Simulation summary

B3LYP-D4/C-PCM predicts that the 2nd TS of Cd-Se scission in CdSe wet etching (etchant HBr, water solvent, cluster model Cd(OH)(H₂O)₂-SeH) (3 further explicit waters, etchant at 1 mol/L, its parts already together, a path on which the metal first binds the new group; at this point: Cd-Se breaks) has a Cd–Se distance to the leaving group of 3.642 Å and an imaginary frequency magnitude of 49 cm⁻¹.